Computed values

α-cristobalite SiO₂(101) with a single-silanol density of 4.9 nm⁻², gain peak (mostly the rock of CH3 bonded to O) in the infrared difference spectrum (after less before, reacting groups only, field normal to the surface, 20 cm-1 line width) of the step O-HfCl3* + MeOH → O-HfCl2(OMe)* + HCl (earlier: HfCl4 binds at O-H and loses Cl as HCl), cell area 1.6 nm² | r²SCAN+rVV10 (remark: not checked against measurements; the product may have lower forms) | ΔI_IR gained per cell (equal-height single line) 1.7 km/mol